Calculated properties

| compound | symmetry | functional | holes' deformation potential [eV] |
|---|---|---|---|
| BiSb3Te6 | R3m | strained cells' levels (r2SCAN, without spin-orbit coupling) | 5.1 |
| AgScSe<sub>2</sub> | P2<sub>1</sub>2<sub>1</sub>2<sub>1</sub> | strained cells' levels (r2SCAN, without spin-orbit coupling) | 1.5 |